ThCu<sub>2</sub>Pb<sub>2</sub> (space group P4/nmm) / GGA-PBEsol / lowest q = 0 optical phonon frequency ν<sub>opt</sub> (minus sign if imaginary) -43.07 cm-1